Calculated properties

Crystal; Theory; Remark; Result
CdF2(110) [Fm-3m]/SiC(110) [F-43m] junction; r²SCAN+rVV10; -; "W_sep 2.63 J/m^2; shortest nearest-neighbor distance across the interface 1.67 Å; dipole-induced potential shift at the interface -1.99 eV"
MgNb2O6(100) [Pbcn]/Ta2O5(100) [C2/c] junction; r²SCAN+rVV10; -; "W_sep 1.64 J/m^2; shortest nearest-neighbor distance across the interface 2.04 Å; dipole-induced potential shift at the interface -2.21 eV"
two-layer PbF4; r²SCAN+rVV10; -; "work of separation W_sep 0.425 J/m^2; shear-mode force constant per unit area 35.3 GPa/nm; van der Waals gap (nucleus to nucleus) -0.095 Å"
NaTaO3(120) (orthorhombic perovskite structure) covered by Pt(111); r²SCAN+rVV10; this method failed a lab check: a work of adhesion's change between two substrates; "W_sep 0.880 J/m^2; work of adhesion (limited to the metal's work of cohesion) 0.883 J/m^2; equilibrium contact angle 125 deg"
Mg(0001) [P63/mmc]/TaB2(10-11) [P6/mmm] junction; r²SCAN+rVV10; -; "W_sep 1.92 J/m^2; shortest nearest-neighbor distance across the interface 2.31 Å; Φ(Mg) − Φ(TaB2) -0.588 eV"
Ti2C(100) [Fd-3m]/BaZrO3(100) [Pm-3m] junction; r²SCAN+rVV10; this method failed a lab check: work of separation; W_sep 2.73 J/m^2
CuAl2(101) [I4/mcm]/Si(100) [Fd-3m] junction; r²SCAN+rVV10; this method failed a lab check: work of separation; W_sep 1.87 J/m^2
MnGa(001) [P4/mmm]/HoAs(100) [Fm-3m] junction; r²SCAN+rVV10; -; "W_sep 2.09 J/m^2; shortest nearest-neighbor distance across the interface 2.83 Å"